amorphous InGaZnO4 network, reaction Ga-O + H2O → Ga-OH + H-O of one molecule with one Ga-O bond, at one 1.84 Å bond picked for a low transition state and for a low product, with the attacked Ga bonded to 4 O, and the leaving O to 2 Ga and 1 Zn at angles of 111° and 123° to the bond | PBE0-D3(BJ) on r2SCAN+rVV10 geometries (remark: a learned potential made the glass; the molecule splits at another bond first; the attacked bond doesn't fully break) | calculated gap of the cell at Γ (in the product): 3.36 eV